r2SCAN meta-GGA run on spinel Ge2SiN4 finished: magnetic moment = 0.00 μB/atom